First-principles data

crystal, symmetry, system, method, remark, result
monoclinic Br4Cl2HfNa2, No. 12, lattice parameters set to In2HfCl2Br4 values, PBEsol, without LO-TO splitting, top optical phonon 284 cm-1
trigonal scandium yttrium oxide Sc3YO6, No. 156, -, PET-OMat-S (machine-learned potential), -, volume 11.9 Å³/atom
tetragonal Al4NPSb2, No. 115, -, PBEsol, -, density of states within about 0.2 eV of the Fermi level 0.116 states/eV per atom; shear modulus (Hill average) 29.69 GPa; Young's modulus (Hill average) 78.74 GPa; elastic constant C11 117.3 GPa; elastic constant C12 63.43 GPa; elastic constant C13 59.31 GPa
rhombohedral magnesium cadmium germanide Mg3CdGe8, No. 166, -, HISS, -, density of states within about 0.4 eV of the Fermi level 0.175 states/eV per atom
rhombohedral magnesium lutetium hafnium oxide MgLu2HfO6, No. 146, -, HSE06+BSE, -, refractive index at 589 nm with excitons 2.053
cubic scandium rhodium copper silicide ScRhCuSi, No. 216, -, PBEsol, -, "density of states within about 0.2 eV of the Fermi level 0.523 states/eV per atom; mean Fermi velocity 4.356 10⁵ m/s; Drude plasma energy (mean over directions) 4.417 eV; resistivity times mean free path, ρλ (mean over directions) 11.56 10⁻¹⁶ Ω m²"
tetragonal AlAsO4, No. 82, -, r2SCAN, -, shear modulus (Hill average) 18.37 GPa; Young's modulus (Hill average) 43.28 GPa; elastic constant C11 58.15 GPa; elastic constant C12 -14.11 GPa; elastic constant C13 17.47 GPa
hexagonal Ni3Sn intermetallic, No. 194, "biaxially strained by +1.6% in the (0001) plane, cell otherwise fixed", PET-OMAD-S (machine-learned potential), -, lowest optical phonon at the zone centre (negative if imaginary) 94.36 cm⁻¹